First-principles data

Q: What does r2SCAN give for monoclinic ordered PdSe1.5S0.5 (P2_1)?
A: The density of states within about 0.4 eV of the Fermi level is 0.178 states/eV per atom.

Task: estimate the PBE result for rocksalt lanthanum monoarsenide.
Answer: density of states within about 0.4 eV of the Fermi level 0.161 states/eV per atom

Task: estimate the r2SCAN result for arsenic substituting for selenium (site 2 of 3) in trigonal Mo1 S1 Se3 Ta1 (P3m1) (16.7% As-doped, under +1% (0001) epitaxial strain).
Answer: density of states within about 0.4 eV of the Fermi level 0.448 states/eV per atom

Q: What does PBEsol give for half-Heusler MnCoSb (F-43m)?
A: The density of states within about 0.4 eV of the Fermi level is 0.639 states/eV per atom and the largest spin moment on one atom is 3.364 μB.

Task: estimate the PBE result for yttrium substituting for hafnium (next to 6 Si and 4 Ta) in orthorhombic Hf1 Si1 Ta1 (Amm2) (8.33% Y doping) (remark: doubtful: the average over energy may be far from the value at the Fermi level itself, and can even change the other way).
Answer: density of states within about 0.4 eV of the Fermi level 0.679 states/eV per atom

Task: estimate the PBEsol result for lead substituting for thallium in tetragonal Pt5 Si1 Tl1 (P4/mmm) (biaxially strained by +2.25% in the ordered crystal's own (001) plane, 1 out of 4) (remark: doubtful).
Answer: density of states within about 0.4 eV of the Fermi level 0.403 states/eV per atom

Task: estimate the PBEsol result for N substituting for O (next to 1 Cu and 1 La) in SrLaCuO4 (I4mm) (12.5% N).
Answer: density of states within about 0.4 eV of the Fermi level 0.351 states/eV per atom

Q: What does PBEsol give for zirconium substituting for hafnium in C49 hafnium disilicide (Cmcm) (25% Zr doping)?
A: The density of states within about 0.4 eV of the Fermi level is 0.248 states/eV per atom.

Q: What does LDA give for D022 zirconium trialuminide?
A: The density of states within about 0.4 eV of the Fermi level is 0.358 states/eV per atom.

Task: estimate the r2SCAN result for Al4Co3Ru (Im-3m).
Answer: density of states within about 0.4 eV of the Fermi level 0.268 states/eV per atom, shear modulus (Hill average) 141.9 GPa, Young's modulus (Hill average) 345.5 GPa, energy of mixing from AlRu and AlCo in the Pm-3m structure -17.92 meV/atom, Poisson's ratio (Hill average) 0.217 and longitudinal speed of sound in a polycrystal 7.622 km/s

Task: estimate the r2SCAN result for hafnium substituting for titanium (site 2 of 2) in orthorhombic Si8 Ta1 Ti3 (C222) (1/6 substitution).
Answer: density of states within about 0.4 eV of the Fermi level 0.257 states/eV per atom

Task: estimate the r2SCAN result for zirconium substituting for tungsten (site 3 of 4) in monoclinic ordered W0.875Mo0.125 (C2/m) (1/21 substitution).
Answer: density of states within about 0.4 eV of the Fermi level 0.423 states/eV per atom

Task: estimate the PBEsol result for hexagonal Br1 N1 Na2 (P-6m2).
Answer: density of states within about 0.4 eV of the Fermi level 0.320 states/eV per atom

Q: What does PBE give for niobium substituting for vanadium in rhombohedral B6 Ta2 V1 (R-3m) (1/4 substitution)?
A: The density of states within about 0.4 eV of the Fermi level is 0.384 states/eV per atom.

Task: estimate the LDA result for zirconium substituting for hafnium (site 1 of 2) in trigonal Hf2 N3 V1 (P-3m1) (25% Zr doping).
Answer: density of states within about 0.4 eV of the Fermi level 0.517 states/eV per atom

Task: estimate the PBE result for trigonal Ba1 Cd2 Sb2 (P-3m1).
Answer: density of states within about 0.4 eV of the Fermi level 0.048 states/eV per atom

Q: What does GFN1-xTB (tight binding) give for monoclinic Pt3 S1 Se7 Ti1 (Pm)?
A: The density of states within about 0.4 eV of the Fermi level is 0.389 states/eV per atom.

Q: What does r2SCAN give for antimony substituting for silicon (site 1 of 4) in monoclinic C5 Ge1 Si4 Sn2 (Cm) (1/12 substitution)?
A: The density of states within about 0.4 eV of the Fermi level is 0.093 states/eV per atom.

Q: What does PBEsol give for neutral niobium on the strontium site in tetragonal Nb1 O6 Ru1 Sr2 (I4/m) (30-atom simulation cell)?
A: The density of states within about 0.4 eV of the Fermi level is 0.223 states/eV per atom, the spin polarisation near the Fermi level is 7.00 %, the net spin moment of the cell is 0.185 μB and the largest spin moment on one atom is 0.150 μB.

Q: What does LDA give for copper substituting for ruthenium (site 2 of 2) in tetragonal Nb1 Ru3 (P4/mmm) (8.33% Cu-doped, under -1.6% (001) epitaxial strain)?
A: The density of states within about 0.4 eV of the Fermi level is 0.945 states/eV per atom.

Q: What does LDA give for a neutral carbon vacancy (site 2 of 3) in rhombohedral C5 W1 Zr4 (R-3m) (30-atom simulation cell)?
A: The density of states within about 0.4 eV of the Fermi level is 0.296 states/eV per atom.

Task: estimate the PBE result for neutral platinum on the copper site (next to 8 Al and 2 Ru) in orthorhombic Al8 Cu2 Pt1 Ru1 (C222) (36-atom simulation cell).
Answer: density of states within about 0.4 eV of the Fermi level 0.413 states/eV per atom

Q: What does PBE give for manganese substituting for nickel (next to 12 Ni) in rhombohedral Fe2 Ni3 (R-3m) (8.33% Mn doping)?
A: The density of states within about 0.4 eV of the Fermi level is 1.130 states/eV per atom, the spin polarisation near the Fermi level is -41.99 %, the net spin moment of the cell is 30.28 μB and the largest spin moment on one atom is 3.223 μB.

Q: What does PBE+D3(BJ) give for monoclinic S1 Se7 (Cm)?
A: The density of states within about 0.4 eV of the Fermi level is 0.464 states/eV per atom and the energy of mixing from Se and S in the Pbam structure is 14.63 meV/atom.